First-principles data

LDA gives a sheet of TaS2 (two layers, parallel, S over S) an average DOS within approximately ±0.2 eV of the Fermi level of 0.757 states/eV per atom.